compound; symmetry; method; remark; bulk modulus K [GPa]
YPtAg; Cmcm, no. 63; DFT-PBEsol; -; 118
Ru2RhNi; P2/m, no. 10; DFT-PBEsol; -; 301
Ti5Ru3; P4/mmm, no. 123; DFT-PBEsol; -; 192
Pb6Se3S2; C2/m; PET-OMat-S (machine-learned potential); -; 34
CdAs2 (cadmium diarsenide); I4122, no. 98; PET-OMAD-S (machine-learned potential); -; 41
ordered PtI1.25Br0.75; P1, no. 1; PET-OMat-S (machine-learned potential); -; 3
MgNb2B6; P6/mmm, no. 191; DFT-HSE06; -; 260
Nb4V2C3; P31m, no. 157; DFT-PBEsol; -; 227
Nb6PdPt; Pm-3, no. 200; PET-OMAD-S (machine-learned potential); -; 188
Hf2TaMoC4; I4/mmm, no. 139; DFT-PBEsol; -; 296
KGaGeSe2S2; C2, no. 5; PET-OMAD-S+D3(BJ) (machine-learned potential); -; 22
Zn7S2Se2Te3; R3m, no. 160; PET-OMat-S+D3(BJ) (machine-learned potential); -; 57
VBiTe; Pmn21; DFT-PBEsol; not the ground state; 73
ScAgCuGa; F-43m, no. 216; SevenNet-l3i5 (machine-learned potential); -; 97
Mo7Ge; Pm-3, no. 200; MACE-MPA-0 (machine-learned potential); -; 270
Sc3Rh3Ge2Si; P-62m, no. 189; MACE-MPA-0 (machine-learned potential); -; 144